r2SCAN+rVV10 gives orthorhombic VWIrRh5 (#38) (remark: doubtful: it includes the strain energy of another functional's geometry) a mixing energy relative to W2IrRh5 and V2IrRh5 in the Amm2 structure of -4.938 meV per atom.